Q: What does PET-OMat-S+D3(BJ) (machine-learned potential) give for a nanosheet of 4H-SnS2 (2 layers thick)?
A: The cleavage energy is 0.33 J/m².

Q: What does optB88-vdW give for a nanosheet of 3R-MoSe2 [R3m, no. 160] (5 layers thick)?
A: The cleavage energy is 0.43 J/m².

Task: estimate the PBE+D3(BJ) result for a nanosheet of WMo3SeTe7 [Pm, no. 6] (layer number N = 1).
Answer: cleavage energy 0.59 J/m²

Task: estimate the PBE+D3(BJ) result for a sheet of WMoS4 [Pmmn] (1 layer).
Answer: cleavage energy 0.54 J/m²

Q: What does PBE+D3(BJ) give for a nanosheet of ZrSSe [P3m1, no. 156] (2 layers thick)?
A: The cleavage energy is 0.45 J/m².

Task: estimate the LDA result for a nanosheet of GeBi2Te4 [R-3m, no. 166] (2 layers thick).
Answer: cleavage energy 0.28 J/m²

Q: What does r²SCAN+D3(BJ) give for a nanosheet of Mo2S3Te [Cm, no. 8] (layer number N = 1)?
A: The cleavage energy is 0.46 J/m².

Q: What does rVV10 give for a nanosheet of Sc2Se2Te [R-3m, no. 166] (3 layers thick)?
A: The cleavage energy is 0.33 J/m².

Q: What does LDA give for a nanosheet of MgCdCl4 [C2/m, no. 12] (2 layers thick) (remark: doubtful: the cell isn't fully relaxed)?
A: The cleavage energy is 0.15 J/m².

Task: estimate the rev-vdW-DF2 result for a nanosheet of 1T-FeCl2 (3 layers thick).
Answer: cleavage energy 0.25 J/m²

Task: estimate the PET-OMat-S+D3(BJ) (machine-learned potential) result for a nanosheet of YCl3 [C2/m, no. 12] (layer number N = 1).
Answer: cleavage energy 0.15 J/m²

Task: estimate the rVV10 result for a nanosheet of MoSTe [Cm, no. 8] (2 layers thick).
Answer: cleavage energy 0.45 J/m²